| compound | case | theory | remark | thermodynamic energy threshold E$_{thr}$ at 0 K [eV] |
|---|---|---|---|---|
| gas-phase ion-pair formation e⁻ + Zr(NMe2)2 → Zr(NMe2)⁺ (rearranged) + NMe2⁻ + e⁻ | - | ωB97M-V//ωB97X-D3(BJ) | not checked against measurements; a ground state's spin is unsure; spin-contaminated | 9.03 |
| dissociative electron attachment to gas-phase CHFClI yielding CFClI⁻ + H | - | CCSD(T)//ωB97X-D3(BJ) | not checked against measurements | 1.73 |
| gas-phase reaction e + Pt(CO) → Pt⁺ + CO + 2e | - | PBE0-D3(BJ)//ωB97X-D3(BJ) | not checked against measurements; includes a large, rough spin-orbit shift | 11.95 |
| P–Br bond cleavage on electron attachment to gas-phase PBr giving Br⁻ and neutral P | - | PBE0-D3(BJ)//ωB97X-D3(BJ) | not checked against measurements | -0.36 |
| gas-phase dissociative ionization e⁻ + SiMe3(Me-amd) → SiMe2(Me-amd) + CH3⁺ + 2 e⁻ | Me-amd: N,N'-dimethylacetamidinato | r2SCAN-D4//ωB97X-D3(BJ) | not checked against measurements | 13.44 |
| dissociative electron attachment to gas-phase RuOCl$_3$ yielding RuOCl$_2$⁻ + Cl | - | CCSD(T)//ωB97X-D3(BJ) | not checked against measurements; some of this molecule's thresholds have a large triples correction | -0.76 |
| the gas-phase dissociative electron attachment e⁻ + MoFCl → MoCl⁻ + F | - | ωB97M-V//ωB97X-D3(BJ) | not checked against measurements; a ground state's spin is unsure | 3.98 |
| electron-induced loss of a singly charged chlorine cation from gas-phase SnCl(OH)$_3$ leaving neutral Sn(OH)$_3$ and 2 free electrons | - | PBE0-D3(BJ)//ωB97X-D3(BJ) | not checked against measurements | 16.64 |
| dissociative electron attachment to gas-phase SiHClBr yielding SiHCl⁻ + Br | - | B2GP-PLYP-D3(BJ)//ωB97X-D3(BJ) | not checked against measurements | 1.57 |
| the gas-phase ion-pair formation e⁻ + SiCl2(OH2) → SiCl2⁻ + H2O⁺ + e⁻ | - | r2SCAN-D4//ωB97X-D3(BJ) | not checked against measurements | 11.51 |
| electron-induced dipolar dissociation of gaseous GeF$_2$ into F⁻ and GeF⁺ | - | CCSD(T)//ωB97X-D3(BJ) | not checked against measurements | 9.82 |
| F⁻ production by DEA to gas-phase OsO$_2$F$_2$ with OsO$_2$F as the neutral fragment | - | B2GP-PLYP-D3(BJ)//ωB97X-D3(BJ) | not checked against measurements | 0.03 |
| F⁻ production by DEA to gas-phase ZnFI with ZnI as the neutral fragment | - | CCSD(T)//ωB97X-D3(BJ) | not checked against measurements | 1.86 |
| ion-pair production in the gas phase (e + ScCl$_3$(AsH$_3$) → AsH$_3$⁺ + ScCl$_3$⁻ + e) | - | CCSD(T)//ωB97X-D3(BJ) | not checked against measurements | 8.78 |
| dissociative electron attachment to gas-phase SbCl$_2$(SH) yielding SbCl(SH)⁻ + Cl | - | B2GP-PLYP-D3(BJ)//ωB97X-D3(BJ) | not checked against measurements | 1.46 |
| gas-phase ion-pair formation e⁻ + SiH2(iBu) → SiH(iBu)⁺ + H⁻ + e⁻ | - | PBE0-D3(BJ)//ωB97X-D3(BJ) | not checked against measurements | 9.91 |
| gas-phase ion-pair formation e⁻ + MgCpBr → MgCp⁺ + Br⁻ + e⁻ | - | B2GP-PLYP-D3(BJ)//ωB97X-D3(BJ) | not checked against measurements | 7.60 |
| gas-phase ion-pair formation e⁻ + GaMe3(OH2) → GaMe3⁻ + H2O⁺ + e⁻ | - | PBE0-D3(BJ)//ωB97X-D3(BJ) | not checked against measurements | 12.89 |
| e + GeF$_2$(OH)$_2$ → F + GeF(OH)$_2$+ + 2e (dissociative ionization, gas phase) | - | CCSD(T)//ωB97X-D3(BJ) | not checked against measurements | 13.90 |
| dissociative electron attachment to gas-phase GaFBr$_2$ yielding GaBr$_2$⁻ + F | - | r2SCAN-D4//ωB97X-D3(BJ) | not checked against measurements | 2.05 |
| gas-phase ion-pair formation e⁻ + TiCp2Cl → TiCpCl⁺ + Cp⁻ + e⁻ | - | PBE0-D3(BJ)//ωB97X-D3(BJ) | not checked against measurements | 8.58 |
| Br⁻ production by DEA to gas-phase ZrOBr with ZrO as the neutral fragment | - | CCSD(T)//ωB97X-D3(BJ) | not checked against measurements; some of this molecule's thresholds have a large triples correction; a ground state's spin is unsure | 0.81 |
| the gas-phase dissociative ionization e⁻ + SiOF(OH) → SiOF + OH⁺ + 2 e⁻ | - | r2SCAN-D4//ωB97X-D3(BJ) | not checked against measurements | 18.11 |
| gas-phase dissociative electron attachment e⁻ + Ge(OH)(dmamp) → Ge(OH) + dmamp⁻ | dmamp: 1-dimethylamino-2-methyl-2-propoxo | PBE0-D3(BJ)//ωB97X-D3(BJ) | not checked against measurements | 2.53 |